DFT results

- ordered Mg0.75Zn0.25O (P3m1, trigonal): LDA cell length a 3.213 Å, unit cell dimension c 10.30 Å, theoretical density 3.647 g/cm³, mean NN distance 1.953 Å
- Sc4AlInN6 (C2/m, monoclinic), +1% [010] uniaxial strain, lateral dimensions fixed: PET-OMAD-S (machine-learned potential) strain energy Es 1.300 meV per atom, σ_uniaxial (tensile > 0) 3.811 GPa
- NaLaZr2O6 (P4/mmm, tetragonal): r2SCAN (remark: doubtful) effective mass of electrons 0.62 m₀
- Co3Ni3PdZn (P4mm, tetragonal): MACE-MPA-0 (machine-learned potential) C44 117.1 GPa
- SnGe2Sb2S6 (R3m, rhombohedral): rev-vdW-DF2 average volume per atom 23.2 Å3/atom
- ordered Hf0.5Zr0.5S2 (P-3m1, trigonal), with the lattice vectors of HfTiS4: PET-OMat-S+D3(BJ) (machine-learned potential) C44 22.08 GPa, Poisson's ratio from the Hill-averaged bulk and shear moduli 0.245
- B3 AlSb: LAK bulk elastic modulus 52 GPa [expt.: bulk modulus = 56 GPa]
- Si3GeSn2 (I-4m2, tetragonal), under 2 GPa pressure: PBE lowest Γ-point phonon frequency excluding acoustic modes (imaginary reported as negative) 62.25 cm⁻¹